DFT results

With DFT (r2SCAN), we obtain for Fe3Pd2CuSb3 [Pm] a formation energy of 0.02 eV/atom.

Calculations on Os$_{2}$Be [I4/mcm] with DFT (PBE) yield a formation energy of -0.04 eV/atom.

With DFT (r2SCAN), we obtain for ErCo2Si2 [No. 139] a formation energy of -0.77 eV/atom.

Calculations on Ta$_{4}$SiTe$_{4}$ [Ibam] with DFT (r2SCAN) yield a formation energy of -0.60 eV/atom.

Calculations on CsLaSiS$_{4}$ [Pnma] with r²SCAN+rVV10 yield a formation energy of -1.74 eV/atom.

With r²SCAN+rVV10, we obtain for Na$_{2}$DyCl$_{5}$ [P2$_{1}$/c] a formation energy of -2.40 eV/atom.

Calculations on CuSiBS$_{4}$ [I-4] with r²SCAN+rVV10 yield a formation energy of -0.51 eV/atom.

With r²SCAN+rVV10, we obtain for CsK$_{3}$S$_{4}$ [P-3m1] a formation energy of -1.12 eV/atom.